Calculated properties

compound & functional & interfacial energy [J/m^2] \\
\hline
ErSi on Si(001), with segregated P & r²SCAN & 0.78 \\
interface between TiIr3 and SiGe (110) & r²SCAN & 0.06 \\
VB on InAs(001) & r²SCAN & 1.93 \\
interface between VNi3 and Si (100) & r²SCAN & 0.44 \\
interface between TiCu and GaN (000-1) & r²SCAN & -0.51 \\
interface between Ti2Ga and AlN (000-1) & r²SCAN & 2.06 \\
interface between Rh2Sn and ZnO (10-10) & r²SCAN & 0.65 \\
interface between Ti5Si3 and Si (100), with segregated Hf & r²SCAN & 0.61 \\
interface between ScCu and Ga2AsP (001) & r²SCAN & -0.91 \\
Rh on AlGaSb2(110) & r²SCAN & -0.90 \\
IrSi on Si(001), with segregated P & r²SCAN & 1.10 \\
Ni3Al on AlGaN2(0001) & r²SCAN & 2.01 \\
interface between PdTe and Si (100) & r²SCAN & 0.40 \\
interface between Er3Si5 and Si (110), with segregated Sc & r²SCAN & 0.05 \\
interface between ZrMo2 and BP (001) & r²SCAN & 0.43 \\
ZrAg on AlGaN2(10-10) & r²SCAN & -1.00 \\